According to r2SCAN, Mn2SiB2 [P4/mbm] has a calculated band-gap energy of 0.00 eV. At the r2SCAN level, Zr2CoCuSn2 [P3m1] shows a calculated band-gap energy of 0.00 eV. According to HSE06, AlTaO4 [C2/m] has a calculated band-gap energy of 5.78 eV. According to r²SCANh, Ca3Co2O7 [Cmc2_1] has a calculated band-gap energy of 1.59 eV. At the HSE06 level, NaY(PO4)F [C2/m] shows a calculated band-gap energy of 7.52 eV. According to HSE06, LiNb2O5 [P-1] has a calculated band-gap energy of 1.30 eV. At the r2SCAN level, B2 CoGa [Pm-3m] (no spin) shows a calculated band-gap energy of 0.00 eV. According to HSE06, zincblende CoO has a calculated band-gap energy of 2.37 eV.